Computed values

We ran r2SCAN on IrPdF6 (R-3, No. 148) and found that its EFG tensor eigenvalue V_zz for F is 18.2 ×10²¹ V/m² and its EFG asymmetry (F) is 0.31.

We ran r2SCAN on Ni7CoFe4 (P-1, No. 2) and found that its EFG tensor eigenvalue V_zz for Co is 3.61 ×10²¹ V/m², its EFG asymmetry (Co) is 0.19, its absolute value of eQV_zz/h at the cobalt nucleus is 36.7 MHz and its maximum cobalt nuclear quadrupole resonance (NQR) frequency is 7.84 MHz.

When Cu2ScYGe2 (P-3m1, No. 164) is calculated with r2SCAN, the EFG tensor eigenvalue V_zz for Cu is 4.86 ×10²¹ V/m², the EFG asymmetry (Cu) is 0.00, the absolute value of eQV_zz/h at the copper nucleus is 25.9 MHz, the maximum copper nuclear quadrupole resonance (NQR) frequency is 12.9 MHz, the EFG tensor eigenvalue V_zz for Ge is 2.56 ×10²¹ V/m² and the EFG asymmetry (Ge) is 0.00.

When Rh5Zr2Hf (Pbam, No. 55) is calculated with r2SCAN, the EFG tensor eigenvalue V_zz for Hf is 9.45 ×10²¹ V/m², the EFG asymmetry (Hf) is 0.46, the absolute value of eQV_zz/h at the hafnium nucleus is 770 MHz, the maximum hafnium nuclear quadrupole resonance (NQR) frequency is 161 MHz, the EFG tensor eigenvalue V_zz for Zr is -1.16 ×10²¹ V/m² and the EFG asymmetry (Zr) is 0.70.

We ran r²SCAN+rVV10 on RbCu2Sc3Te6 (C2/m) and found that its EFG tensor eigenvalue V_zz for Rb is -2.92 ×10²¹ V/m², its EFG asymmetry (Rb) is 0.86, its absolute value of eQV_zz/h at the rubidium nucleus is 9.41 MHz, its maximum rubidium nuclear quadrupole resonance (NQR) frequency is 5.26 MHz, its EFG tensor eigenvalue V_zz for Cu is 1.39 ×10²¹ V/m² and its EFG asymmetry (Cu) is 0.58.

We ran r²SCAN+rVV10 on H3OF (Pnma, No. 62) and found that its EFG tensor eigenvalue V_zz for O is -11.6 ×10²¹ V/m², its EFG asymmetry (O) is 0.03, its absolute value of eQV_zz/h at the oxygen nucleus is 7.21 MHz, its maximum oxygen nuclear quadrupole resonance (NQR) frequency is 2.16 MHz, its EFG tensor eigenvalue V_zz for F is -6.32 ×10²¹ V/m² and its EFG asymmetry (F) is 0.03.

When TiKRb2Br6 (Pmmn, No. 59) is calculated with r²SCAN+U+rVV10, the EFG tensor eigenvalue V_zz for Rb is 1.57 ×10²¹ V/m², the EFG asymmetry (Rb) is 0.25, the absolute value of eQV_zz/h at the rubidium nucleus is 5.06 MHz, the maximum rubidium nuclear quadrupole resonance (NQR) frequency is 2.55 MHz, the EFG tensor eigenvalue V_zz for K is 0.71 ×10²¹ V/m² and the EFG asymmetry (K) is 0.58.

We ran r2SCAN on Ti4Sb2P (Pbam, No. 55) and found that its EFG tensor eigenvalue V_zz for Sb is 8.64 ×10²¹ V/m², its EFG asymmetry (Sb) is 0.91, its absolute value of eQV_zz/h at the antimony nucleus is 113 MHz, its maximum antimony nuclear quadrupole resonance (NQR) frequency is 30.4 MHz, its EFG tensor eigenvalue V_zz for P is -1.58 ×10²¹ V/m² and its EFG asymmetry (P) is 0.58.

We ran r²SCAN+rVV10 on Cu3K2CsAs2 (R-3m, No. 166) and found that its EFG tensor eigenvalue V_zz for As is 1.07 ×10²¹ V/m², its EFG asymmetry (As) is 0.00, its absolute value of eQV_zz/h at the arsenic nucleus is 8.03 MHz and its maximum arsenic nuclear quadrupole resonance (NQR) frequency is 4.01 MHz.

When GaY6Se5 (C2/m, No. 12) is calculated with r2SCAN, the EFG tensor eigenvalue V_zz for Ga is 0.37 ×10²¹ V/m², the EFG asymmetry (Ga) is 0.15, the absolute value of eQV_zz/h at the gallium nucleus is 1.53 MHz and the maximum gallium nuclear quadrupole resonance (NQR) frequency is 0.768 MHz.

We ran r2SCAN on Ga4Zn3PtCa2 (P-4m2, No. 115) and found that its EFG tensor eigenvalue V_zz for Ca is 0.50 ×10²¹ V/m², its EFG asymmetry (Ca) is 0.95, its absolute value of eQV_zz/h at the calcium nucleus is 0.489 MHz and its maximum calcium nuclear quadrupole resonance (NQR) frequency is 0.095 MHz.

We ran r2SCAN on CeRuPO (P4/nmm) and found that its EFG tensor eigenvalue V_zz for Ru is 5.85 ×10²¹ V/m², its EFG asymmetry (Ru) is 0.00, its absolute value of eQV_zz/h at the ruthenium nucleus is 65.1 MHz, its maximum ruthenium nuclear quadrupole resonance (NQR) frequency is 19.5 MHz, its EFG tensor eigenvalue V_zz for P is -2.14 ×10²¹ V/m² and its EFG asymmetry (P) is 0.00.

When Ba6AsTe2Br3 (C2/m, No. 12) is calculated with r²SCAN+rVV10, the EFG tensor eigenvalue V_zz for As is 2.20 ×10²¹ V/m², the EFG asymmetry (As) is 0.09, the absolute value of eQV_zz/h at the arsenic nucleus is 16.6 MHz, the maximum arsenic nuclear quadrupole resonance (NQR) frequency is 8.29 MHz, the EFG tensor eigenvalue V_zz for Te is 3.81 ×10²¹ V/m² and the EFG asymmetry (Te) is 0.00.

When Bi2Ba2O2Se3 (C2/m, No. 12) is calculated with r²SCAN+rVV10, the EFG tensor eigenvalue V_zz for Ba is 7.47 ×10²¹ V/m², the EFG asymmetry (Ba) is 0.02, the absolute value of eQV_zz/h at the barium nucleus is 42.6 MHz, the maximum barium nuclear quadrupole resonance (NQR) frequency is 21.3 MHz, the EFG tensor eigenvalue V_zz for Bi is -36.6 ×10²¹ V/m² and the EFG asymmetry (Bi) is 0.04.

We ran r2SCAN on Sn2Pb5Ce3 (Cmmm, No. 65) and found that its EFG tensor eigenvalue V_zz for Sn is -19.7 ×10²¹ V/m² and its EFG asymmetry (Sn) is 0.69.

When C7H12Cl2O (P-1, No. 2) is calculated with r²SCAN+rVV10, the EFG tensor eigenvalue V_zz for O is -17.8 ×10²¹ V/m², the EFG asymmetry (O) is 0.27, the absolute value of eQV_zz/h at the oxygen nucleus is 11.0 MHz and the maximum oxygen nuclear quadrupole resonance (NQR) frequency is 3.26 MHz.

When AgRh2Se4 (Fd-3m) is calculated with r2SCAN, the EFG tensor eigenvalue V_zz for Ag is 0.00 ×10²¹ V/m², the EFG tensor eigenvalue V_zz for Rh is -2.85 ×10²¹ V/m², the EFG asymmetry (Rh) is 0.00, the EFG tensor eigenvalue V_zz for Se is 1.06 ×10²¹ V/m² and the EFG asymmetry (Se) is 0.00.

When Na3SbF6 (P21/c) is calculated with r2SCAN, the EFG tensor eigenvalue V_zz for Sb is 2.40 ×10²¹ V/m², the EFG asymmetry (Sb) is 0.95, the absolute value of eQV_zz/h at the antimony nucleus is 31.4 MHz and the maximum antimony nuclear quadrupole resonance (NQR) frequency is 8.38 MHz.

When SnGa2CdAs4 (I-42m, No. 121) is calculated with r²SCAN+rVV10, the EFG tensor eigenvalue V_zz for Sn is -2.58 ×10²¹ V/m², the EFG asymmetry (Sn) is 0.00, the EFG tensor eigenvalue V_zz for As is -11.5 ×10²¹ V/m², the EFG asymmetry (As) is 0.80, the absolute value of eQV_zz/h at the arsenic nucleus is 86.3 MHz and the maximum arsenic nuclear quadrupole resonance (NQR) frequency is 47.6 MHz.

We ran r2SCAN on RuScCa2O6 (P2_1/c, No. 14) and found that its EFG tensor eigenvalue V_zz for Ca is -2.23 ×10²¹ V/m², its EFG asymmetry (Ca) is 0.09, its absolute value of eQV_zz/h at the calcium nucleus is 2.20 MHz, its maximum calcium nuclear quadrupole resonance (NQR) frequency is 0.470 MHz, its EFG tensor eigenvalue V_zz for Sc is -0.63 ×10²¹ V/m² and its EFG asymmetry (Sc) is 0.33.

We ran r2SCAN on PdMgCa (Pnma, No. 62) and found that its EFG tensor eigenvalue V_zz for Ca is 1.38 ×10²¹ V/m², its EFG asymmetry (Ca) is 0.01, its absolute value of eQV_zz/h at the calcium nucleus is 1.36 MHz, its maximum calcium nuclear quadrupole resonance (NQR) frequency is 0.292 MHz, its EFG tensor eigenvalue V_zz for Mg is -0.32 ×10²¹ V/m² and its EFG asymmetry (Mg) is 0.03.

We ran r²SCAN+U+rVV10 on CrScO2Cl2 (Pmm2, No. 25) and found that its EFG tensor eigenvalue V_zz for Sc is -2.36 ×10²¹ V/m², its EFG asymmetry (Sc) is 0.32, its absolute value of eQV_zz/h at the scandium nucleus is 12.6 MHz, its maximum scandium nuclear quadrupole resonance (NQR) frequency is 2.67 MHz, its EFG tensor eigenvalue V_zz for Cr is -2.36 ×10²¹ V/m² and its EFG asymmetry (Cr) is 0.43.

When AuCuF6 (P2_1/c, No. 14) is calculated with r²SCAN+U, the EFG tensor eigenvalue V_zz for Cu is 23.5 ×10²¹ V/m², the EFG asymmetry (Cu) is 0.21, the absolute value of eQV_zz/h at the copper nucleus is 125 MHz and the maximum copper nuclear quadrupole resonance (NQR) frequency is 62.9 MHz.

We ran r2SCAN on Pt6PdLa2B (R-3m, No. 166) and found that its EFG tensor eigenvalue V_zz for La is 6.33 ×10²¹ V/m², its EFG asymmetry (La) is 0.00, its absolute value of eQV_zz/h at the lanthanum nucleus is 31.6 MHz, its maximum lanthanum nuclear quadrupole resonance (NQR) frequency is 6.76 MHz, its EFG tensor eigenvalue V_zz for Pd is -11.5 ×10²¹ V/m² and its EFG asymmetry (Pd) is 0.00.